Calculated properties

* La2Y2BiSb (#74): LDA (remark: doubtful: it includes the strain energy of another functional's geometry) energy of mixing from LaYBi and LaYSb in the P4/nmm structure 2.197 meV/atom